Formula, Symmetry, System, Method, Remark, Result, measured
Hf7TiZn2Ge2C4, "Cm, #8", near configuration, GGA-PBEsol, -, electronic DOS in a window of about ±0.4 eV centered on the Fermi energy 0.443 states/eV per atom; defect pairing energy (negative when pairing is favourable) 0.010 eV, -
(11-20)-oriented HfTiPd4Al2 surface, "P-6m2, #187", slab thickness = 6.3 Å, r2SCAN+D3(BJ), -, surface energy per unit area 2.23 J/m^2, -
La2Pt4CuSi3, "C222, #21", "neutral point defect Vac(Si) (5-fold site), supercell size: 40 atoms, reference: pure elements", HSE, doubtful: it includes the strain energy of another functional's geometry, defect formation energy 2.42 eV, -
WZ aluminum arsenide, -, -, BLYP, -, electron band mass 0.10 m0, "AlAs (F-43m): electron mass 0.35 m_e (density-of-states, approximate)"
(100)-oriented SrAu2SiSe4 surface, "I222, #23", slab thickness = 13.1 Å, PBEsol+D3, -, ionization potential 5.54 eV, -
(100)-oriented Pb2CdS3 surface, "Imm2, #44", slab thickness = 10.6 Å, r2SCAN+rVV10, -, ionization potential 4.59 eV, -
Hf2TaTe6, "C2/m, #12", -, optB88-vdW, -, electronic DOS in a window of about ±0.4 eV centered on the Fermi energy 0.463 states/eV per atom, -
TiIr2In, "P4/mmm, #123", -, r²SCAN, -, electronic DOS in a window of about ±0.4 eV centered on the Fermi energy 0.391 states/eV per atom, -
(110)-oriented L10 PdCd surface, -, slab thickness = 10.6 Å, r2SCAN+rVV10, doubtful: it includes the strain energy of another functional's geometry, surface energy per unit area 1.41 J/m^2, -
W3Al8, "C2/m, #12", -, DFT-LDA, -, electronic DOS in a window of about ±0.4 eV centered on the Fermi energy 0.202 states/eV per atom, -
La2YNi2B2N3, "I4/mmm, #139", -, MACE-MPA-0 (machine-learned potential), without LO-TO splitting, highest-frequency Γ mode without LO–TO splitting 908 cm⁻¹, -
(100)-oriented HgGeSe surface, "Pmn21, #31", slab thickness = 9.7 Å, HISS, -, ionization potential 5.02 eV, -
La2AgAuSi2, "C2/m, #12", -, r2SCAN+D3(BJ)+SOC, doubtful: it includes the strain energy of another functional's geometry, E_f -0.79 eV per atom, -
Pb5Sn2Se7, "C2/m, #12", -, MACE-MPA-0 (machine-learned potential), -, volume 29.5 Å³ per atom, -
ScAg8, I4/mmm, -, BLYP, -, electronic DOS in a window of about ±0.2 eV centered on the Fermi energy 0.523 states/eV per atom, -
TaNb2Ge2, "P4/mbm, #127", -, HSE, -, electronic DOS in a window of about ±0.2 eV centered on the Fermi energy 0.436 states/eV per atom, -